With r2SCAN, we obtain for Pd in dilute solid solution in YMgAg (P6̄2m) (remark: it replaces Ag) a ΔH_sol at saturation of 0.00 eV and a volume change of the host lattice of -5.7 Å³ per solute atom.
Calculations on carbon substituting for antimony in SrCuSb (P6₃/mmc) (in the growth that favours it most) with r2SCAN+rVV10 with HSE06 band edges yield an E_form (EF at midgap) of 2.88 eV.
With r2SCAN+rVV10, we obtain for TaS₂ (R3̄m) a formation enthalpy of -1.18 eV per atom. In experiments on TaS2 (phase not stated), the formation enthalpy is -84.6 kcal/mol (298 K).
With r2SCAN+U, we obtain for the (001) surface of NiNb2O6 (P42/mnm) (ending in half a plane of NiO2 over NbO2, from the bulk band edges) a valence band maximum below the vacuum level of 6.37 eV.
With r2SCAN, we obtain for a (101) slab of La₃CuO₂S₃ (Pnma) (terminated by S over La and S) a surface energy per unit area of 0.78 J m-2.
With HSE06, we obtain for a (001) slab of ordered Ge₀.₄₃₇₅Si₀.₅₆₂₅ (Pm) (terminated by 4 Ge over 4 Si, from the bulk band edges) a valence band maximum below the vacuum level of 5.09 eV.
Calculations on a vacant aluminum site in yttrium aluminium monoclinic (Y₄Al₂O₉) (site 4e at 0.09 0.68 0.38) with r2SCAN with HSE06 band edges yield a (2+/3+) triple donor level above the valence band of 0.57 eV, a (2+/3+) triple donor level below the conduction band of 5.56 eV, a (+/2+) double donor level above the valence band of 1.30 eV, a (+/2+) double donor level below the conduction band of 4.82 eV, a (0/+) donor level above the valence band of 1.72 eV and a (0/+) donor level below the conduction band of 4.41 eV.
With r2SCAN, we obtain for a (100) slab of L12 TaCo₃ (terminated by 2 Co over TaCo) a work function Φ of 4.30 eV.
With r2SCAN+rVV10, we obtain for the (11-20) surface of Te2Se (R3m) (ending in Te2Se over Te2Se, from the bulk band edges) a valence band maximum below the vacuum level of 5.13 eV.
With r2SCAN+rVV10 with HSE06 band edges, we obtain for Te vacancy in ZnTe (P63mc) (site 2b at 1/3 2/3 0.84) (remark: further charges may be stable) a (0/2+) transition level above the valence band of 0.81 eV, a (0/2+) transition level below the conduction band of 1.52 eV, a (2−/0) transition level above the valence band of 1.47 eV and a (2−/0) transition level below the conduction band of 0.85 eV.
With HSE06, we obtain for manganese substituting for silver in K₃Ag₃As₂ (R3̄m) a (0/+) donor level above the valence band of 0.97 eV and a (0/+) donor level below the conduction band of 0.67 eV.
With r2SCAN, we obtain for a (100) slab of SrCaSi (Pnma) (terminated by Sr over Ca, from the bulk band edges) a valence band maximum below the vacuum level of 2.25 eV.
Calculations on V in dilute solid solution in Hf₃Al₃C₅ (P6₃/mmc) with r2SCAN (remark: it replaces Hf) yield a ΔH_sol at saturation of 1.04 eV, a volume change of the host lattice of -4.5 Å³ per solute atom and a solute magnetic moment of 1.3 μ_B.
Calculations on a (110) slab of CuNbF₆ (Fm3̄m) (terminated by 2 F over CuNbF₂) with r2SCAN yield a surface energy per unit area of 0.21 J m-2.
With HSE06, we obtain for aluminum substituting for magnesium in SrMg₂S₃ (P3̄m1) (remark: further charges may be stable) a (0/+) donor level above the valence band of 3.20 eV, a (0/+) donor level below the conduction band of 0.33 eV, a (−/0) acceptor level above the valence band of 3.27 eV and a (−/0) acceptor level below the conduction band of 0.27 eV.
Calculations on sulfur substituting for oxygen neighboring nitrogen at an interstitial site in m-HfO₂ with HSE06 (remark: S_O–N_i(+1) can rearrange into a lower defect; S_O–N_i(0) can rearrange into a lower defect; S_O–N_i can rearrange into a lower defect; a level of S_O–N_i may be missing) yield a metastable (0/+) donor level above the valence band of 3.32 eV and a metastable (0/+) donor level below the conduction band of 2.37 eV.
With r2SCAN, we obtain for a (101̄0) slab of LuAgPb (P6̄2m) (terminated by half a plane of Ag over LuAgPb) a work function Φ of 4.04 eV.
With r2SCAN+rVV10, we obtain for the (010) surface of NpI3 (Cmcm) (ending in I over 2 I) a shift of the outer I atoms toward the vacuum, relative to the slab midplane of 0.04 Å.
Calculations on a (1̄21) slab of ScTi₉N₉ (P1̄) (terminated by ScTi₉N₉ over ScTi₉N₉) with r2SCAN yield a mean tensile surface stress (τ11 + τ22)/2 of 4.0 N/m.
Calculations on the (100) surface of Ni4TiGeO8 (F-43m) (ending in half a plane of Ni2O4 over Ti, from the bulk band edges) with HSE06 yield a valence band maximum below the vacuum level of 8.13 eV.
With r2SCAN, we obtain for the (010) surface of Cu2AlS3 (Imm2) (ending in CuS over AlS) a mean tensile surface stress (τ11 + τ22)/2 of 0.2 N/m.
With HSE06, we obtain for aluminum substituting for zirconium neighboring carbon substituting for oxygen in monoclinic ZrO₂ (remark: the host may rearrange around Al_Zr–C_O(+5); Al_Zr–C_O(+5) may not be converged) a metastable (4+/5+) transition level above the valence band of 3.24 eV and a metastable (4+/5+) transition level below the conduction band of 1.97 eV.
With r2SCAN, we obtain for the (100) surface of Ta9VO25 (I-4) (ending in O over Ta (out of TaO), O (out of TaO2), half a plane of O, TaO (out of TaO2), O (out of TaO) and O, from the bulk band edges) an electron affinity χ of 3.05 eV.
With r2SCAN, we obtain for a (210) slab of VNiSi (Pnma) (terminated by Si over V) a shift of the outer Si atoms toward the vacuum, relative to the slab midplane of 0.05 Å.